Simulation summary

| compound | space group | system | functional | remark | result |
|---|---|---|---|---|---|
| β-ZrF4(100) with one extra ZrF4 unit | - | reaction Zr(hfac)* + F* + Hhfac(g) → Zr(hfac)2* + HF(g) at the added Zr atom (originally bonded to 6 F), surface area of 1.54 nm² per cell | r2SCAN+rVV10 | not checked against measurements | reaction energy of the ligand's uptake -0.43 eV |
| beta-IrSn4 | - | r2SCAN-relaxed structure | GGA-PBEsol | - | mean Fermi velocity 6.89 ×10⁵ m/s |
| gas-phase reaction Si(iPr)Cl3 → SiCl3 + iPr | - | - | a collision-limit estimate on ωB97M-V//PBE0-D3(BJ) | not checked against measurements | log10 of an upper bound on the high-pressure rate constant in s⁻¹ (200 °C) -21.0; log10 of an upper bound on the high-pressure rate constant in s⁻¹ (300 °C) -13.8; log10 of an upper bound on the high-pressure rate constant in s⁻¹ (400 °C) -8.8 |
| amorphous Si3N4 with 4.3 NH2 and 4.3 NH per nm², carrying the product of Mo(C6H6)2 → Mo(C6H6)* + C6H6 | - | reaction Mo(C6H6)* + H2 → Mo(H2)* + C6H6 (with the co-reactant's H-H bond parted), A = 1.16 nm² per cell | r2SCAN+rVV10 | not checked against measurements; a higher saddle may lie on the way; a lower path may exist; a structure isn't fully relaxed; includes a rearrangement of the surface; its edge-sharing tetrahedra may be unusually reactive; its electronic state is in doubt; one patch of a glass that a learned potential made; the adsorbed molecule has a nearly broken bond; the precursor's own reaction is doubtful; the products lie above the transition state; the saddle may be that of another motion; the slab has a lower form | activation barrier (from the adsorbed state) 2.01 eV |
| amorphous ternary oxide containing gallium and zinc in a mole ratio of 5 to 1 | - | H on metal at an O vacancy holding two H (charge 0) | r²SCAN | such values missed their lab check, which had only other elements; a learned potential made the glass | size of the quadrupole coupling C_Q of ²H (mean over 4 sites) 0.080 MHz; size of the quadrupole coupling C_Q of ²H (lowest of 4 sites) 0.068 MHz; size of the quadrupole coupling C_Q of ²H (highest of 4 sites) 0.091 MHz; scatter (1σ) of the size of the quadrupole coupling C_Q of ²H (over 4 sites) 0.011 MHz |
| amorphous In-Ga-Zn oxide (In:Ga:Zn = 4:2:3) | - | Zn atom (bonded to 4 O; 2.54 Å from the defect) at interstitial H (charge -1; as a hydroxyl; nearest metals Zn at 2.5 Å, In at 2.7 Å, In at 2.7 Å, In at 2.9 Å and Ga at 3.1 Å) | r²SCAN | not checked against measurements; a learned potential made the glass; it may ionize in a larger cell; metals trap two of the electrons, and in HSE06 such forms are almost never as stable as charge +1; without the cell's charged background, about 0.2 eV higher per unit of positive charge; with the core hole its sign may differ | initial-state Zn 1s binding-energy shift (relative to its element's mean in the defect-free film) 0.22 eV; initial-state Zn 1s binding-energy shift (relative to the same atom without the defect) -0.09 eV |
| α-titanium | P63/mmc, No. 194 | substitutional Mo | RPBE | the same calculation in PBEsol missed its lab check | lowest principal value of the elastic dipole (positive if it expands the crystal) -4.8 eV; middle principal value of the elastic dipole (positive if it expands the crystal) -1.9 eV; highest principal value of the elastic dipole (positive if it expands the crystal) 2.0 eV |
| the aqueous half-reaction [CoF3(H2O)3] + e⁻ ⇌ [CoF3(H2O)3]⁻ | - | - | PBE0-D3(BJ)/SMD//B3LYP-D4 with 12 explicit outer waters | the method's mean absolute error on like measurements is 0.19 V | standard reduction potential vs SHE 1.91 V |
| aluminium antimonide (AlSb) | F-43m, No. 216 | slip by 1/2[1-10] on the (111) plane, on the shuffle plane, 3% out-of-plane stretch, constant-stress work term included | PBEsol on r2SCAN geometries | not checked against measurements | unstable stacking fault energy (also relaxed sideways) 781 mJ/m² |
| otherwise H-passivated 4H-SiC (000-1) surface | - | reaction SiH3* + H* → SiH2* + H2(g) (elimination from an adsorbed fragment; the group's H leaves with the other site's H) at two neighbouring top atoms (C-SiH3 and C-H), in-plane supercell area of 0.98 nm² | HSE06-D3(BJ)//r2SCAN+rVV10 with a ωB97M-V cluster correction | not checked against measurements | activation barrier 3.96 eV; reverse barrier (from the adsorbed products) 1.98 eV |
| decomposition of surface-bound Ir(cyclo-CH2CHCHCHCHCH) to adsorbed Ir and adsorbed cyclo-CH2CHCHCHCHCH on iridium (111) | - | - | harmonic transition-state theory on optB88-vdW//rev-vdW-DF2 | the same calculation in rev-vdW-DF2 missed its lab check on barriers | log10 of the forward rate constant in s⁻¹ (200 °C) 3.5; log10 of the forward rate constant in s⁻¹ (300 °C) 4.8; log10 of the forward rate constant in s⁻¹ (400 °C) 5.7; log10 of the backward rate constant in s⁻¹ (300 °C, per site at unit coverages) 7.5 |
| gaseous Sb(CF3)Cl2 | - | name: dichloro(trifluoromethyl)antimony | B2GP-PLYP-D3(BJ)//ωB97X-D3(BJ) | not checked against measurements | vertical ionization energy 10.40 eV; adiabatic ionization energy 9.89 eV; vertical electron affinity 0.55 eV; adiabatic electron affinity 1.97 eV; anion vertical detachment energy 3.64 eV |